{"formula": "reduced-density amorphous InGaZnO4 (ρ = 4.75 g cm⁻³)", "case": "Ga atom (with a share of the trapped electrons; neighbours O at 1.86, 1.87 and 2.00 Å; nearest metal In at 2.77 Å; 1.63 Å from the defect) at an O vacancy (charge 0; the missing O was bonded to 1 In and 1 Ga; nearest metals In at 1.6 Å, Ga at 1.6 Å, In at 3.2 Å, Zn at 3.6 Å and Ga at 3.8 Å)", "xc": "DFT-r2SCAN", "remark": "not checked against measurements; a learned potential made the glass; with the core hole its sign may differ", "Ga 1s binding energy shift in the initial-state approximation, relative to the Ga mean in the pristine film [eV]": 0.38, "change in the atom's initial-state Ga 1s binding energy on introducing the defect [eV]": 0.58}